Simulation summary

Within r2SCAN, MgPtTe in F-43m, cubic is found to have a mass density of 8.98 g/cm3, an energy of cohesion of 3.95 eV atom⁻¹ and a DOS at the Fermi level of 0.135 per eV per atom. Ca2ThHfAs4 in P2/m, monoclinic was studied in r2SCAN+rVV10, where its mass density equals 6.58 g/cm3, its ΔE vs. competing phases equals 41 meV/atom, its energy of cohesion equals 5.15 eV atom⁻¹ and its DOS at the Fermi level equals 0.02 per eV per atom. Ba2PI in P-3m1 was studied in r2SCAN+rVV10, where its mass density equals 4.54 g/cm3, its ΔE vs. competing phases equals 39 meV/atom and its energy of cohesion equals 4.03 eV atom⁻¹. Experimentally, Ba2PI (anti-α-NaFeO2 type, R-3m) has a density of 4.48 g/cm³. Within PBEsol, CuZr3Te6 in P21/m, monoclinic is found to have a mass density of 6.74 g/cm3 and a DOS at the Fermi level of 0.27 per eV per atom. Na3SbTe4 in I-43m was studied in r2SCAN+rVV10, where its mass density equals 4.58 g/cm3, its ΔE vs. competing phases equals 58 meV/atom and its energy of cohesion equals 2.66 eV atom⁻¹. Ce2N2Se in P-3m1, trigonal was studied in r2SCAN, where its mass density equals 6.89 g/cm3, its ΔE vs. competing phases equals -113 meV/atom and its energy of cohesion equals 5.91 eV atom⁻¹. Within r2SCAN+D4, monoclinic AlNbO4 in C2/m, monoclinic is found to have a mass density of 4.35 g/cm3 and a ΔE vs. competing phases of -16 meV/atom. Within r2SCAN, LaBi2O4I in P4/mmm is found to have a mass density of 7.89 g/cm3 and a ΔE vs. competing phases of -65 meV/atom.